First-principles data

At the optB88-vdW//r2SCAN+rVV10 level, the reaction [CHO2]* + HfCp(NMe2)3 → NMe2* + [CHO2]Hf(C5H5)(NMe2)2* (HfCp(NMe2)3 = (cyclopentadienyl)tris(dimethylamido)hafnium) at a full inhibitor layer of HCOOH (bound by HCOOH → CHO2* + ½ H2; 6.7 per nm²) on bare Cu(111) slab (1.48 nm² cell) (remark: not checked against measurements; a lower path may exist; a surface atom is drawn up, over an unknown barrier; an unconfirmed saddle) shows a transition-state energy (relative to the separated reactants) of 0.31 eV and an activation barrier (from the adsorbed state) of 1.47 eV.

According to rev-vdW-DF2//r2SCAN+rVV10, the reaction [C5HF6O2]* + Hf(NMe2)4 → NMe2* + [C5HF6O2]Hf(NMe2)3 (Hf(NMe2)4 = tetrakis(dimethylamido)hafnium) at a full inhibitor layer of hexafluoroacetylacetone (enol) (bound by Hhfac + NH2* → C5HO2F6* + NH3; 1.7 per nm²), less one molecule per cell, on a-Si3N4 slab terminated by NH2 (4.3 nm⁻²) and NH (4.3 nm⁻²) (1.16 nm² cell) (remark: not checked against measurements; from a constrained structure, not a true saddle; its edge-sharing tetrahedra may be unusually reactive; one patch of a glass that a learned potential made; the slab has a lower form) has a transition-state energy (relative to the separated reactants) of 1.64 eV and an activation barrier (from the adsorbed state) of 2.55 eV.

According to ωB97M-V//r2SCAN+rVV10, the reaction O-H* + Ru(EtCp)2 → O-Ru(EtCp)* + EtCpH (Ru(EtCp)2 = bis(ethylcyclopentadienyl)ruthenium) at a full inhibitor layer of dichlorodimethylsilane (bound by SiMe2Cl2 + H* → SiC2H6Cl* + HCl; 2.8 per nm²) on amorphous SiO2 with 4.1 OH per nm² (1.45 nm² cell) (remark: not checked against measurements; one patch of a glass that a learned potential made; the slab has a lower form) has a transition-state energy (relative to the separated reactants) of 1.69 eV, an activation barrier (from the adsorbed state) of 2.43 eV, a reaction energy (from the separated reactants to the adsorbed products) of 1.31 eV and a reaction energy (from the separated reactants to the separated products) of 2.08 eV.

According to r2SCAN+rVV10, the reaction Ru(EtCp)(NC4H4) → Ru(EtCp)* + NC4H4* (Ru(EtCp)(NC4H4) = (ethylcyclopentadienyl)(pyrrolyl)ruthenium) at a full inhibitor layer of bis(dimethylamino)dimethylsilane (bound by SiMe2(NMe2)2 → SiC6H17N2* + ½ H2; 1.9 per nm²), less one molecule per cell, on bare Ru(0001) slab (1.57 nm² cell) (remark: not checked against measurements; an unconfirmed saddle) has a transition-state energy (relative to the separated reactants) of -0.22 eV, an activation barrier (from the adsorbed state) of 1.34 eV and a shift of the transition-state energy by the inhibitor (inhibited less uninhibited surface, each at its best site) of 3.37 eV.

At the rev-vdW-DF2 on r2SCAN+rVV10 geometries level, the reaction Si-O + HCl → Si-Cl + H-O of one molecule with one Si-O bond in PSG with a 1:8 P:Si atomic ratio (modeled as Si32P4O74) (at one 1.62 Å bond picked as typical, with the attacked Si bonded to 4 O, and the leaving O to 2 Si at an angle of 141° to the bond) (remark: barely checked against measurements; the glass is a bond-switching model; other bonds change too; probably about 0.2 eV too low, to judge by coupled cluster on molecules; the highest of 2 saddles) shows a transition-state energy (relative to the free gas and the empty glass) of 1.59 eV and an activation barrier (from the molecule's lowest state beside the bond) of 1.35 eV.

At the optB88-vdW//r2SCAN+rVV10 level, the reaction MoO2Cl2 → MoO2Cl* + Cl* at a full inhibitor layer of butanal (bound by butanal → C4H7O* + ½ H2; 5.9 per nm²), less one molecule per cell, on bare Mo(110) (1.54 nm² cell) (remark: not checked against measurements; the top may be a constrained point on the way into the layer) shows a transition-state energy (relative to the separated reactants) of -0.83 eV.

At the ωB97M-V//r2SCAN+rVV10 level, the reaction HfCl4 → HfCl3* + Cl* at a full inhibitor layer of 2,2,6,6-tetramethyl-3,5-heptanedione (enol) (bound by Hthd + OH* → C11H19O2* + H2O; 1.7 per nm²), less one molecule per cell, on amorphous HfO2 with 6.7 OH/nm² (1.19 nm² cell) (remark: not checked against measurements; one patch of a glass that a learned potential made) shows a transition-state energy (relative to the separated reactants) of -2.58 eV, an activation barrier (from the adsorbed state) of 0.38 eV, a shift of the transition-state energy by the inhibitor (inhibited less uninhibited surface, each at its best site) of -0.03 eV and a reaction energy (from the separated reactants to the adsorbed products) of -3.16 eV.

At the optB88-vdW//r2SCAN+rVV10 level, the reaction WCl5 → WCl4* + Cl* at a full inhibitor layer of bis(dimethylamino)dimethylsilane (bound by SiMe2(NMe2)2 → SiC4H12N* + C2H6N*; 1.3 per nm²) on bare W(110) slab (1.48 nm² cell) (remark: not checked against measurements; the top may be a constrained point on the way into the layer) shows a transition-state energy (relative to the separated reactants) of -1.03 eV.

At the HSE06-D3(BJ)//r2SCAN+rVV10 level, the reaction O-H* + HfCp(OMe)3 → O-Hf(C5H5)(OMe)2* + MeOH (HfCp(OMe)3 = (cyclopentadienyl)trimethoxohafnium) on amorphous Ta2O5 with 4.7 OH/nm² (1.27 nm² cell) (remark: r2SCAN+rVV10 missed its lab check on barriers; one patch of a glass that a learned potential made; the slab has a lower form) shows a transition-state energy (relative to the separated reactants) of -1.73 eV.

At the rev-vdW-DF2//r2SCAN+rVV10 level, the reaction Ru(C6H6)(chd) → Ru(chd)* + C6H6* (and then C6H6 leaves to the gas; Ru(C6H6)(chd) = (benzene)(1,3-cyclohexadiene)ruthenium) on bare TiN(100) (1.16 nm² cell) (remark: r2SCAN+rVV10 missed its lab check on barriers; a higher saddle may lie on the way) shows a transition-state energy (relative to the separated reactants) of -0.69 eV.

At the r2SCAN+rVV10 level, the reaction O-H* + SiMe3(NMe2) → O-SiMe3* + HNMe2 (SiMe3(NMe2) = (dimethylamino)trimethylsilane) on hydroxylated wurtzite ZnO(0001), with 5.6 bridging OH per nm² (1.08 nm² cell) (remark: this method missed its lab check on barriers; a lower path may exist; the polar slab has an unscreened field) shows a transition-state energy (relative to the separated reactants) of 0.04 eV.

At the rev-vdW-DF2//r2SCAN+rVV10 level, the reaction O-H* + MoO2Cl2 → O-MoO2Cl* + HCl at a full inhibitor layer of (dimethylamino)trimethylsilane (bound by SiMe3(NMe2) + H* → SiC3H9* + C2H7N; 3.4 per nm²), less one molecule per cell, on amorphous TiO2 with 4.1 OH/nm² (1.46 nm² cell) (remark: not checked against measurements; one patch of a glass that a learned potential made) shows a transition-state energy (relative to the separated reactants) of 0.02 eV, an activation barrier (from the adsorbed state) of 0.67 eV, a shift of the transition-state energy by the inhibitor (inhibited less uninhibited surface, each at its best site) of 0.64 eV, a reaction energy (from the separated reactants to the adsorbed products) of -0.37 eV and a reaction energy (from the separated reactants to the separated products) of -0.19 eV.

According to r2SCAN+rVV10, the reaction Si-CH3 + HF → Si-F + CH4 of one molecule with one Si-CH3 bond in a-SiC:H (42 at.% H, Si40C44H60) (at one 1.88 Å bond picked for a low transition state, with the attacked Si bonded to 2 C and 2 Si, and the leaving C to 3 H and 1 Si at angles of 108°, 109° and 114° to the bond) (remark: barely checked against measurements; the glass is a bond-switching model; probably about 0.2 eV too low, to judge by coupled cluster on molecules) has a transition-state energy (relative to the free gas and the empty glass) of 1.19 eV and an activation barrier (from the molecule's lowest state beside the bond) of 1.42 eV.

At the rev-vdW-DF2//r2SCAN+rVV10 level, the reaction [C2H3O2]* + HfCl4 → Cl* + [C2H3O2]HfCl3 at a full inhibitor layer of acetic acid (bound by AcOH + OH* → C2H3O2* + H2O; 3.4 per nm²), less one molecule per cell, on amorphous WO3 slab with a surface OH density of 4.1 per nm², modeling the native oxide on tungsten (1.46 nm² cell) (remark: not checked against measurements; from a constrained structure, not a true saddle; one patch of a glass that a learned potential made) shows a transition-state energy (relative to the separated reactants) of 0.11 eV.

According to HSE06-D3(BJ)//r2SCAN+rVV10, the reaction [C2H5O]* + Mo(CO)6 → [C2H5O]Mo(CO)5* + CO at a full inhibitor layer of ethanol (bound by EtOH + OH* → C2H5O* + H2O; 5.4 per nm²) on amorphous Al2O3 with 7.2 OH/nm² (1.11 nm² cell) (remark: not checked against measurements; one patch of a glass that a learned potential made; the slab has a lower form) has a transition-state energy (relative to the separated reactants) of 1.18 eV, an activation barrier (from the adsorbed state) of 1.78 eV, a reaction energy (from the separated reactants to the adsorbed products) of 1.16 eV and a reaction energy (from the separated reactants to the separated products) of 1.19 eV.